Task: estimate the r²SCAN result for F on N's site with added H near the interface of Al2O3 on GaN(0001) (4.7 Å into the GaN from interface 1, the Ga face, (0001), of GaN against Al2O3) (remark: one site in one model; not checked against measurements).
Answer: binding energy (positive if bound) relative to interstitial H 5.1 Å into the GaN, Fermi level at mid-gap of GaN 0.43 eV and H trapping energy relative to the H interstitial 5.1 Å into GaN (positive = bound), E_F = E_C of GaN 1.84 eV